DFT results

compound	case	functional	remark	result
adsorbate-free W (110) facet	Cl atom (bonded to 3 W of the surface; one of 2 alike) of reacted WCl5 (split into Cl3W (on W) and 2 × Cl (on W)), coverage 0.88 per nm²	RPBE ΔSCF on r²SCAN+rVV10 geometries	its lab check passed, but had no case like this; other products may be lower	core-level Cl 2p3/2 binding energy (from the Fermi level, calibrated to one measured line) 199.54 eV
reaction Ru(Cp)* → Ru(cyclo[CCHCHCHCH])* + H* on Ru(0001)	-	RPBE//rev-vdW-DF2	this method puts whole depositions too far uphill	reaction energy (each species adsorbed separately) 0.57 eV